Calculated properties

[HISS] O vacancy with added 2 H near the interface of amorphous SiO2 on amorphous InGaZnO4 (model 2), 3.2 angstroms inside the InGaZnO4 (amorphous) from interface 1 (remark: one site in one model; the glass itself may hold the carrier; the passivant doesn't stay bonded at the defect; the defect moves or rebonds away from this site; an unsure charge correction; its depth differs with its charge; the same calculation in HSE06 missed its lab check): transition level above valence band of amorphous InGaZnO4 (+4/+2) = 3.20 eV
[ωB97M-V/SMD//B3LYP-D4] first intermediate in the aqueous cleavage of the Si-N bond of Si(OSi(OH)3)(OH)2-NHSiH3 (a cluster model of nitride with silica on it) by water, 3 further explicit waters, in pure water, associative path; at this point: adduct: Si-N Wiberg bond order (bond to the leaving group) = 0.44, intrinsic atomic orbital charge on the central Si = 1.87 e, intrinsic atomic orbital charge on the leaving N = -0.93 e
[ωB97M-V//r2SCAN+rVV10] amorphous HfO2 with 6.7 OH/nm², reaction O-H* + Hf(NMe2)4 → O-Hf(NMe2)3* + HNMe2 (Hf(NMe2)4 = tetrakis(dimethylamido)hafnium) at a full inhibitor layer of methoxytrimethylsilane (bound by SiMe3(OMe) + H* → SiC3H9* + CH4O; 2.5 per nm²), less one molecule per cell,, surface cell area 1.19 nm² (remark: not checked against measurements; one patch of a glass that a learned potential made): reaction energy (from the separated reactants to the adsorbed products) = -2.07 eV, reaction energy (from the separated reactants to the separated products) = -1.66 eV
[PBEsol ΔSCF on r2SCAN+rVV10 geometries] clean Mo(110), Si atom (bonded to H, and to 3 Mo of the surface) of intact adsorbed Si2H6, adsorbed at an areal density of 0.89/nm² (remark: not checked against measurements; partly dissociated, with a bond stretched by over 18%; at best metastable, as a reacted form is lower): core-level Si 2p3/2 binding-energy shift (relative to Si bonded to 3 H and Si in gaseous Si2H6, after adding the adsorbate-free surface's work function) = -1.93 eV
[ωB97M-V/SMD//B3LYP-D4 with no outer waters] aqueous [Ge(C2O4)2(H2O)2], octahedral, singlet, ligand bound by 4 carboxyl O; ligand, in any protonation state: oxalate: intrinsic atomic orbital charge on Ge = 1.76 e, mean intrinsic atomic orbital charge per oxalate ligand = -1.18 e, mean intrinsic atomic orbital charge per water ligand = 0.30 e, intrinsic atomic orbital charge on the most positive H = 0.468 e
[rev-vdW-DF2] the reaction CCHOH* → CCHO* + H* on Ir(111) (remark: this method missed its lab check): activation barrier from the adsorbed reactant = 0.55 eV
[r2SCAN+rVV10 on rescaled rev-vdW-DF2 geometries] outdiffusion of hydrogen at the NiSi2(111) surface with Si termination, H_sub → H_ads between lowest-energy sites, starting depth ≤ 2.58 Å, weakest-bound of 5 adatoms per cell (9.8 nm⁻²), the rest coadsorbed (remark: not checked against measurements): overall barrier (without zero-point energy) = 0.30 eV
[r2SCAN on HSE06 geometries] cubic C (Fd-3m, cubic), N-vacancy pair (N_{C}–v_{C}), charge -2, spin 1/2, about Cs symmetry, nucleus: C with 4 C at 1.53 to 1.55 Å, 2.45 Å from the atom with the most spin, mean of 2 alike, the lower in isotropic coupling's size of 2 such: net spin on the atom (in its Voronoi cell) = 0.022 electrons
[r2SCAN+rVV10] antipolar Pbca phase of ZrO2 with 6.25% Ge substitution on the cation sublattice, film constrained in plane to the (001) net of the polar phase, biaxially strained by +1%, own lowest-energy orientation, alloy modeled by one Zr30Ge2O64 SQS (remark: not checked against measurements): energy relative to the polar Pca21 film = 28.4 meV per formula unit
[PBEsol] tetragonal WSi2 (I4/mmm, tetragonal), C11b structure, [001] tension at a constant hydrostatic pressure of 8 GPa, other stress components relaxed, stress and strain relative to the hydrostatic state (remark: past the first instability in r2SCAN): true tensile stress (at 25% tensile strain) = 40.6 GPa
[r2SCAN ΔSCF on r2SCAN+rVV10 geometries] clean W(110), C atom (in C4H4; bonded to H and C, and to 3 W of the surface) of reacted thiophene (split into C4H4 (on W) and S (on W)), adsorbed at an areal density of 0.88/nm² (remark: its lab check passed, but had no case like this; other products may be lower): core-level C 1s binding energy (from the Fermi level, calibrated to one measured line) = 283.73 eV
[rev-vdW-DF2] zinc-blende AlP (remark: not checked against measurements; has imaginary modes): harmonic free energy of formation at 200 °C (from solid Al and black phosphorus) = -0.653 eV/atom, harmonic free energy of formation at 300 °C (from solid Al and black phosphorus) = -0.648 eV/atom, harmonic free energy of formation at 400 °C (from solid Al and black phosphorus) = -0.643 eV/atom
[r2SCAN+rVV10] zinc blende ZnO with Sr on 16.7% of the cation sites, stress-free, one quasi-random Zn40Sr8O48 cell: volume per cation site = 25.54 Å³
[r2SCAN-D4//ωB97X-D3(BJ)] Cl atom loss from gaseous SeHCl to form SeH (remark: not checked against measurements): bond dissociation energy at 0 K = 2.53 eV
[optB88-vdW//r2SCAN+rVV10] clean Ru(0001), reaction Ti(NMe2)4 → C8H23N4Ti* + H* (by C-H scission; Ti(NMe2)4 = tetrakis(dimethylamido)titanium) at a full inhibitor layer of acetylacetone (enol) (bound by Hacac → C5H7O2* + ½ H2; 2.5 per nm²), surface cell area 1.57 nm² (remark: not checked against measurements; a product has no bond to the surface, and might desorb; the inhibitors move aside, over an unknown barrier): reaction energy (from the separated reactants to the adsorbed products) = -0.06 eV
[B2GP-PLYP-D3(BJ)//ωB97X-D3(BJ)] gas-phase reaction e + HfF2(OH) → HfF(OH) + F⁺ + 2e (remark: not checked against measurements): thermochemical threshold energy at 0 K = 24.03 eV
[r²SCAN] low-density a-InGaZnO4 model with ρ = 5.24 g·cm⁻³, O atom (bonded to 2 In and 1 Ga; 3.96 Å from the defect) at an O vacancy (charge +2; the missing O was bonded to 1 In, 1 Ga and 1 Zn; nearest metals Zn at 2.2 Å, Ga at 3.0 Å, Zn at 3.4 Å, In at 3.4 Å and Zn at 3.4 Å) (remark: such values missed their lab check; a learned potential made the glass; the structure isn't a minimum in HSE06; includes a lasting rearrangement of the glass): quadrupole coupling C_Q of ¹⁷O = 5.18 MHz, field-gradient asymmetry η = 0.53
[LDA] wurtzite ZnO doped with 4.17% Be on the cation sites, zero external stress, random alloy modelled by one Zn46Be2O48 SQS (remark: not checked against measurements): electromechanical coupling kt² = 7.2 %
[LAK on r2SCAN geometries] amorphous Ga2O3, O atom (bonded to 3 Ga; 3.48 Å from the defect) at an O vacancy holding one H (charge -1; as H on metal; the missing O was bonded to 3 Ga; nearest metals Ga at 1.3 Å, Ga at 1.8 Å, Ga at 2.5 Å, Ga at 3.0 Å and Ga at 3.1 Å) (remark: such values missed their lab check; a learned potential made the glass; metals trap two of the electrons, and in HSE06 such forms are almost never as stable as charge +1): quadrupole coupling C_Q of ¹⁷O = 5.65 MHz
[r²SCAN] amorphous phase of In-Ga-Zn-O with 1:1:4 cation stoichiometry, O atom (bonded to 2 In and 1 Zn; 3.00 Å from the defect) at an O vacancy (charge +2; the missing O was bonded to 1 In and 3 Zn; nearest metals In at 2.0 Å, Zn at 2.4 Å, Zn at 2.4 Å, Zn at 2.5 Å and Zn at 3.1 Å) (remark: not checked against measurements; a learned potential made the glass; without the cell's charged background, about 0.2 eV higher per unit of positive charge; with the core hole its sign may differ): initial-state O 1s binding-energy shift (relative to its element's mean in the defect-free film) = -0.18 eV, initial-state O 1s binding-energy shift (relative to the same atom without the defect) = 0.07 eV
[DD-PBE0 on HSE06 geometries] 4H-SiC, B-C pair (B_{C}–C_{i}), 4H, C(k) site, q = 0, S = 1/2, approx. Cs symmetry (remark: this charge is never the stable one): net spin on all the B atoms = 0.08 electrons, net spin on all the C atoms = 0.63 electrons, net spin on all the Si atoms = 0.29 electrons
[r2SCAN+rVV10] one H2O molecule on free-standing monolayer 1H-WS2 with two S vacancies, one in each face and as close as they can be, at the bottom of the physisorption potential well (remark: the molecule can also react with the sheet): largest displacement of an atom of the sheet = 0.01 Å, net spin moment = 0.00 μB
[HSE06 + Boltzmann transport with a constant mean free path] tetragonal BaCu2Sb2 (P4/nmm, tetragonal), r2SCAN lattice parameters and atomic positions (remark: the same calculation in r2SCAN missed its lab check; so anisotropic that a polycrystal's value can lie far from the mean): apparent carrier density from the size of the mean Hall coefficient at 295 K = 1.10 ×10²² cm⁻³, Hall mobility at 295 K per nm of mean free path = 2.85 cm²/(V s)
[r2SCAN+rVV10] amorphous Al2O3 with 7.2 OH groups/nm², Br atom (bonded to Si; Br-Si 2.21 Å; one of 2 alike) of intact adsorbed SiBr4, adsorbed at an areal density of 0.90/nm² (remark: one small patch, and a learned potential made the glass; the surface is metastable, as it has a lower form; at best metastable, as a reacted form is lower): height above the adsorbate-free surface's top heavy atom = 2.7 Å